DFT results

Formula & Case & Functional & Elastic constant C33 [GPa] & Elastic constant C44 [GPa] & Poisson's ratio (Hill average) & Longitudinal speed of sound in a polycrystal [km/s] & Transverse speed of sound in a polycrystal [km/s] & Elastic Debye temperature [K] \\
\hline
rhombohedral Al$_{4}$C$_{3}$ & under an applied pressure of 4 GPa & DFT (PBEsol) & 397.2 & 107.5 & 0.232 & 10.54 & 6.230 & 918.1 \\